[r2SCAN-D4/SMD//B3LYP-D4] aqueous cleavage of the Sn-O bond of Sn(OH)3-OIn(OH)2(H2O) (a cluster model of an oxide of In, Ga, Zn or Sn, such as IGZO or ITO) by water, 3 further explicit waters, in pure water, hydrolysis (remark: this method missed its lab check; includes the metal's uptake of water; the metal may hold too few waters; forms with a further bridge, which can be much lower, were left out): Gibbs energy of the transition state relative to the separated reactants (Sn-O breaks, 25 °C) = -62.5 kJ/mol, Gibbs energy of the product complex relative to the separated reactants (25 °C) = -77.6 kJ/mol
[optB86b-vdW] WS2 (4 layers, AbA CaC AbA BcB polytype), sites lettered from the bottom, anions in capitals (remark: not checked against measurements; this method probably binds layers somewhat too strongly): interlayer binding energy (per interface) = 25.05 meV/Å²
[r2SCAN ΔSCF on r2SCAN+rVV10 geometries] bare Cu(111) slab, F atom (bonded to P; one of 3 alike) of intact adsorbed PF3, coverage 1.14 per nm² (remark: not checked against measurements): core-level F 1s binding-energy shift (relative to F bonded to P in gaseous PF3, after adding the adsorbate-free surface's work function) = -2.10 eV, initial-state part of the F 1s shift (relative to F bonded to P in gaseous PF3, after adding the adsorbate-free surface's work function) = 0.58 eV, final-state (screening) part of the F 1s shift (relative to F bonded to P in gaseous PF3, after adding the adsorbate-free surface's work function) = -2.68 eV
[DD-PBE0 on HSE06 geometries] Si, Au substitutional complexed with an interstitial Fe atom, charge 0, spin 3/2, about Cs symmetry, nucleus: Si with 3 Si at 2.34 to 2.39 Å, 1 Au at 2.47 Å and 1 Fe at 2.57 Å, 2.57 Å from the atom with the most spin, mean of 2 alike: net spin on the atom (in its Voronoi cell) = 0.004 electrons
[transition-state theory with Eckart tunneling on PBE0-D3(BJ)//ωB97X-D3(BJ) (ωB97X-V for some structures)] the gas-phase protolysis W(NH2)3Cl3 + NH3 → W(NH2)4Cl2 + HCl (remark: the same calculation in ωB97M-V missed its lab check on rates): log10 of the rate constant in cm³ molecule⁻¹ s⁻¹ (100 °C, high-pressure limit) = -17.6, log10 of the rate constant in cm³ molecule⁻¹ s⁻¹ (200 °C, high-pressure limit) = -16.6, log10 of the rate constant in cm³ molecule⁻¹ s⁻¹ (300 °C, high-pressure limit) = -15.9, log10 of the rate constant in cm³ molecule⁻¹ s⁻¹ (400 °C, high-pressure limit) = -15.5
[LDA on PBEsol geometries] Al3 Ti1 (space group No. 139), anti-site disordering, D022 structure, long-range order parameter 0.00, where 1 is ordered and 0 random, begun with parallel moments (remark: a cell changed shape, which a film might not allow; relaxed without spin): mean size of an atom's magnetic moment = 0.00 μB, largest size of an atom's magnetic moment = 0.00 μB
[binary-encounter-Bethe (BEB) theory on G0W0 levels//ωB97X-D3(BJ)] gaseous SiH2(NMe3), name: dihydrido(trimethylamine)silicon (remark: not checked against measurements): total electron-impact ionization cross section at 8 eV = 0.315 Å², total electron-impact ionization cross section at 10 eV = 1.22 Å², total electron-impact ionization cross section at 12 eV = 2.25 Å², total electron-impact ionization cross section at 15 eV = 3.96 Å², total electron-impact ionization cross section at 20 eV = 7.58 Å², total electron-impact ionization cross section at 30 eV = 12.6 Å²
[LAK on r2SCAN geometries] Bi-doped Si3Ge (P-4m2, 1.56% of Ge sites substituted, 1.9×10²⁰ cm⁻³), ordered alloy, periodic array of neutral dopants, at the undoped r2SCAN lattice, no spin-orbit coupling (remark: not checked against measurements): calculated band gap of the undoped host = 0.929 eV